formula, symmetry, case, method, remark, electron effective mass [m_e], measured
Zn4HgS4Te, Cm, -, MS1, -, 0.13, -
HfYNO2, I212121, at 20 gigapascals, r²SCAN, -, 0.55, -
carbon dioxide (CO2), Pnma, -, r²SCAN+rVV10, -, 0.76, -
PtSn4S10 (platinum tin sulfide), P-3m1, -, rev-vdW-DF2, -, 0.49, -
pyrite-type platinum dinitride, -, uniaxial [001] strain of +1%, GGA-PBEsol, doubtful, 0.69, -
alpha-oxygen (O), -, under biaxial strain of -3% in the (100) plane, HSE06+D3(BJ), -, 1.85, -
α-plumbous oxide, P4/nmm, "uniaxial strain ∥ [100]: +2%, transverse dimensions constant", DFT-LDA, -, 0.30, -
CdCu2SiTe4, Ama2, -, r²SCAN, doubtful, 0.27, -
Ba4As2S, Fd-3m, -, r²SCAN, -, 0.42, -
tungsten(IV) selenide (WSe2), P-6m2, at 4 gigapascals, rev-vdW-DF2, -, 0.49, -
Rb3SbO4, Imm2, -, SCAN, -, 0.46, -
rhombohedral dibismuth tritelluride, R-3m, -, rVV10, doubtful: the gap is so narrow that the bands may be inverted, 0.08, "electron mass = 0.58 m_e (tetradymite, density-of-states)"
La3NbO7 (lanthanum niobium oxide), Cmcm, -, r²SCAN, doubtful, 1.52, -
Ba2CdO3 (barium cadmium oxide), I4/mmm, -, GGA-PBEsol, -, 0.38, -
cubic PbHfO3, Pm-3m, -, MS2, -, 0.26, -
C6H8B2O4, P-1, under biaxial strain of +1.2% in the (010) plane, DFT-LDA, -, 1.65, -
zirconium(IV) silicate (ZrSiO4), Cmmm, -, GGA-PBEsol, -, 0.57, -
ScAuBrI3, P1, -, r²SCAN+D3(BJ), -, 0.46, -
Zn6S5Te, C2, -, DFT-LDA, -, 0.14, -
Al2Ga3P4Sb, Cm, -, GGA-PBEsol, -, 0.36, -
CH6N4O4, P21/c, at 2 GPa, r²SCAN+D4, doubtful, 4.58, -
SbCl5, P21/c, at 4 GPa, rVV10, doubtful: two programs disagree under rVV10, 0.59, -
lead metaantimonate (PbSb2O6), P-31m, under biaxial strain of -1.5% in the (0001) plane, r²SCAN, -, 0.40, -
delafossite copper(I) gallium oxide, R-3m, -, GGA-PBEsol, -, 0.47, -